Ga_Si substitutional defect near the Si3N4/Al0.25Ga0.75N interface, polar-face model, 5.0 Å into the amorphous Si3N4 from interface 2, the N face, (000-1), of Al0.25Ga0.75N against Si3N4, at a site bonded to 4 N; HSE (remark: one site in one model; this method missed its lab check; includes rebonding); defect level above the Al0.25Ga0.75N VBM for a change of charge from 0 to -1 with atoms frozen in the initial-state geometry: 3.66 eV; reorganization energy in the final charge state, q = 0 → -1: 1.33 eV; mass-weighted displacement ΔQ between charge states 0 and -1: 8.9 amu^½ Å
near-interface H_i at the Al0.25Ga0.75N(0001)/Al2O3 interface, 2.4 Å into the Al0.25Ga0.75N from interface 2, the N face, (000-1), of Al0.25Ga0.75N against Al2O3, bonded to 1 N at charge +1, bonded to 2 Al + 1 Ga at charge -1; HSE (remark: one site in one model; one charge is only metastable; this method missed its lab check; includes rebonding); defect level above the Al0.25Ga0.75N VBM for a change of charge from 0 to +1 with atoms frozen in the initial-state geometry: 0.06 eV; reorganization energy in the final charge state, q = 0 → +1: 4.55 eV; mass-weighted displacement ΔQ between charge states +1 and 0: 4.6 amu^½ Å
vacant N site near the interface of SiO2 on both polar faces of Al0.25Ga0.75N, Al0.25Ga0.75N side of interface 2, the N-face (000-1) of Al0.25Ga0.75N facing SiO2, 5.8 Å in, 2 Al and 2 Ga neighbours; HSE (remark: one site in one model; a metastable level; includes a wider rearrangement of the stack; this method missed its lab check); defect level above the Al0.25Ga0.75N VBM for a change of charge from +2 to +1 with atoms frozen in the initial-state geometry: 1.81 eV; reorganization energy in the final charge state, q = +2 → +1: 1.09 eV; defect level above the Al0.25Ga0.75N VBM for a change of charge from +1 to +2 with atoms frozen in the initial-state geometry: -0.21 eV; reorganization energy in the final charge state, q = +1 → +2: 0.93 eV; mass-weighted displacement ΔQ between charge states +2 and +1: 3.9 amu^½ Å